T-phase (P4mm) BaTiO3 (001) layer between two grounded Ir (001) contacts, 17 cation planes thick, ending in BaO, fcc Ir strained to fit the film, abrupt single-domain model, at the interface that the polarization points away from by r2SCAN+rVV10 (remark: not checked against measurements) → areal density of contacts from the film's O to the electrode's Ir 6.4 per nm², shortest length of contacts from the film's O to the electrode's Ir 2.06 Å, mean length of contacts from the film's O to the electrode's Ir 2.06 Å, areal density of contacts from the film's Ba to the electrode's Ir 31.8 per nm², shortest length of contacts from the film's Ba to the electrode's Ir 2.85 Å, mean length of contacts from the film's Ba to the electrode's Ir 3.62 Å
ferroelectric orthorhombic (Pca2_1) HfO2(111) sandwiched between short-circuited Ir(111) electrodes, 6 cation planes thick, fcc Ir strained to fit the film, abrupt single-domain model, polarization counted from cubic fluorite, at the interface that the polarization points away from by r2SCAN+rVV10 (remark: not checked against measurements) → areal density of contacts from the film's O to the electrode's Ir 6.7 per nm², shortest length of contacts from the film's O to the electrode's Ir 1.98 Å, mean length of contacts from the film's O to the electrode's Ir 2.07 Å, areal density of contacts from the film's Hf to the electrode's Ir 29.0 per nm², shortest length of contacts from the film's Hf to the electrode's Ir 3.00 Å, mean length of contacts from the film's Hf to the electrode's Ir 3.44 Å